Computed values

[DFT-LDA] Si2GeC [P-4m2]: computed energy band gap = 0.0 eV